| Crystal | Symmetry | experiment | Functional | Result |
|---|---|---|---|---|
| Zr3SnC | Pm-3m, no. 221 | - | r²SCAN | density 7.07 g/cm³; energy above competing phases 174 meV/atom; cohesive energy 6.19 eV/atom; states at Fermi level 0.72 per eV per atom |
| NaLaScSbO6 | Pc, no. 7 | - | r²SCAN | density 5.60 g/cm³; energy above competing phases 5 meV/atom; cohesive energy 5.67 eV/atom |
| Zn3Al2Se6 | R3, no. 146 | - | r2SCAN+rVV10 | density 4.64 g/cm³; energy above competing phases 22 meV/atom; cohesive energy 3.51 eV/atom |
| MnSnF4 | P-1, no. 2 | - | r2SCAN+U | density 4.73 g/cm³; energy above competing phases 18 meV/atom |
| CuInAl4S8 | R3m, no. 160 | - | r²SCAN | density 3.48 g/cm³; energy above competing phases 29 meV/atom; cohesive energy 4.22 eV/atom |
| TiTa2C | Cmmm, no. 65 | - | r²SCAN | density 11.60 g/cm³; energy above competing phases 160 meV/atom; cohesive energy 7.45 eV/atom; states at Fermi level 0.59 per eV per atom |
| Ag2BeGeS4 | I-42m, no. 121 | - | r2SCAN+rVV10 | density 4.54 g/cm³; cohesive energy 3.80 eV/atom |
| VP2O7 | P21, no. 4 | - | r2SCAN+U | density 2.97 g/cm³; energy above competing phases -10 meV/atom |
| Nb2Pt | P42/mnm | - | r²SCAN | density 12.41 g/cm³; energy above competing phases 4 meV/atom; cohesive energy 6.72 eV/atom; states at Fermi level 0.93 per eV per atom |
| manganese ferrite | Imma, no. 74 | MnFe2O4 (spinel, Fd-3m): density = 4.87 g/cm³ (X-ray density) | r2SCAN+U | density 4.99 g/cm³; energy above competing phases 30 meV/atom |
| Mg5Pd2Ga5 | C2/m, no. 12 | - | r²SCAN | density 5.26 g/cm³; energy above competing phases 24 meV/atom; cohesive energy 2.95 eV/atom; states at Fermi level 0.27 per eV per atom |
| TlFeO3 | Pnma | - | r2SCAN+U | density 8.94 g/cm³; energy above competing phases 30 meV/atom |
| PbSb2O6-type calcium metaantimonate | - | - | r²SCAN | density 5.23 g/cm³; energy above competing phases -78 meV/atom; cohesive energy 4.76 eV/atom |
| InAlSb2 | P-4m2 | - | r²SCAN | density 4.98 g/cm³; energy above competing phases 9 meV/atom; cohesive energy 3.02 eV/atom |
| Tl2Cd5Se8 | I-4m2, no. 119 | - | r2SCAN+rVV10 | density 6.13 g/cm³; energy above competing phases 30 meV/atom; cohesive energy 2.75 eV/atom |
| Zr3GaO | Cmcm | - | r²SCAN | density 7.04 g/cm³; energy above competing phases -2 meV/atom; cohesive energy 6.05 eV/atom; states at Fermi level 0.47 per eV per atom |